ωB97M-V/SMD//B3LYP-D4 gives the first transition state for Ge-Si bond cleavage by HF with H3O⁺ in the SiGe cluster model Ge(SiH3)(OH)2-SiH3 in water (3 further explicit waters, etchant at 1 mol/L, its parts already together, associative path; at this point: Ge-F forms and H transfer) a Ge–Si(leaving group) Wiberg bond index of 0.95, a partial charge on the central Ge from IAO population analysis of 0.82 e, an IAO atomic charge on the departing Si atom of 0.47 e and a Wiberg bond order of the Ge–F bond being formed of 0.17.